Computed values

Within HISS, the (001) face of Ge₂Si₅ in C2/m, monoclinic (17.6 Å film, hydrogen-capped) is found to have an ionization energy of 5.02 eV.
The (11-20) surface of CaSn2Te3 in P-3m1 (8.9 Å film) was studied in HSE06, where its ionization energy equals 4.78 eV.
Within HISS, the (100) face of orthorhombic LaYO₃ (6.0 Å film) is found to have an ionization energy of 6.54 eV.
Within PBEsol, the (112̄0) face of PbSnSSe in R3m, rhombohedral (10.5 Å film) (remark: doubtful: the cells may differ in a second way, such as a distortion that only some of them made, so their differences needn't come from the stated change) is found to have an ionization energy of 4.33 eV.
Within HISS, the (010) face of Tl₂HfSe₃ in P2₁/m, monoclinic (4.0 Å film) is found to have an ionization energy of 6.20 eV.
Within HISS, the (112̄0) face of K₆AsBi in P6̄m2, hexagonal (11.9 Å film) is found to have an ionization energy of 2.67 eV.
The (001) surface of IrPTe in P213 (15.1 Å film) was studied in HSE06, where its ionization energy equals 5.30 eV.
The (010) face of Sr₂CeO₄ in Pbam, orthorhombic (10.3 Å film) was studied in HISS+SOC, where its ionization energy equals 5.58 eV.
A 2D slab of Sb₃AsS₆ was studied in HISS (remark: doubtful), where its ionization energy equals 6.00 eV.
A sheet of HgTeSe2 in C2/m (3 layers) was studied in HSE06+D3, where its ionization energy equals 5.40 eV.
Within HSEsol, the (112̄0) face of CsSrBr₃ in R3c, rhombohedral (8.4 Å film) is found to have an ionization energy of 7.33 eV.
The (112̄0) face of SrSnTeO₆ in P312, trigonal (10.7 Å film) was studied in PBEsol, where its ionization energy equals 6.83 eV.